{"compound": "ordered FeGa1.5Al2.5", "space_group": "Cmcm", "method": "r2SCAN meta-GGA", "net moment [μB/atom]": 0.00}
{"compound": "titanium technetium oxide (TiTcO4)", "space_group": "Cmmm", "method": "r2SCAN meta-GGA", "net moment [μB/atom]": 0.00}
{"compound": "AsTeO4Br", "space_group": "I4/mmm", "method": "r2SCAN+rVV10", "net moment [μB/atom]": 0.00}
{"compound": "lithium magnesium manganese nitride (Li17Mg5Mn4N16)", "space_group": "P1", "method": "r2SCANh", "remark": "the magnetic order is undecided", "net moment [μB/atom]": 0.17}
{"compound": "CaSiAs2S6", "space_group": "P21/c", "method": "r2SCAN meta-GGA", "net moment [μB/atom]": 0.00}
{"compound": "rubidium titanium telluride (Rb6Ti7Te14)", "space_group": "R-3", "method": "r2SCAN meta-GGA", "remark": "the magnetic order is undecided", "net moment [μB/atom]": 0.22}
{"compound": "scandium tin boride (Sc3Sn4B)", "space_group": "P2221", "method": "r2SCAN meta-GGA", "net moment [μB/atom]": 0.00}
{"compound": "intermetallic TiAg5Hg", "space_group": "Pmma", "method": "r2SCAN meta-GGA", "net moment [μB/atom]": 0.00}
{"compound": "Ni2Sb2Se5", "space_group": "P2/m", "method": "r2SCAN+rVV10", "net moment [μB/atom]": 0.01}
{"compound": "KMn2Cu2AsSe2", "space_group": "P4mm", "method": "r2SCAN meta-GGA", "net moment [μB/atom]": 0.00}
{"compound": "YPtCrO5", "space_group": "Pna21", "method": "r2SCAN+U", "net moment [μB/atom]": 0.00}
{"compound": "PbGeO4", "space_group": "P2/c", "method": "r2SCAN meta-GGA", "net moment [μB/atom]": 0.00}
{"compound": "cobalt manganese sulfide (CoMnS2)", "space_group": "R3m", "method": "r2SCAN meta-GGA", "net moment [μB/atom]": 0.00}
{"compound": "V9Si8O23F4", "space_group": "P-1", "method": "r2SCAN+rVV10", "net moment [μB/atom]": 0.00}
{"compound": "barium molybdenum arsenide (Ba3Mo2As4)", "space_group": "Cmmm", "method": "r2SCAN meta-GGA", "net moment [μB/atom]": 0.00}
{"compound": "rubidium niobium oxide (RbNbO3)", "space_group": "Cc", "method": "r2SCAN meta-GGA", "net moment [μB/atom]": 0.00}